Simulation summary

Ir(111) with a quarter monolayer of O adsorbed at fcc hollows in a (2×2) pattern, surface Ir atom (bonded to O and 9 Ir, and to In of the adsorbate; 1.2 Å below the adsorbate-free surface's top heavy atom; one of 3 alike) beside reacted InMe3 (split into CH3In (on Ir) and 2 × CH3 (on Ir)), coverage 0.98 per nm²; RPBE ΔSCF on r²SCAN+rVV10 geometries (remark: its lab check passed, but had no case like this; other products may be lower); Ir 4f7/2 binding energy (referenced to the Fermi level, calibrated to one measured line): 60.65 eV; Ir 4f7/2 CLS relative to the substrate component: -0.16 eV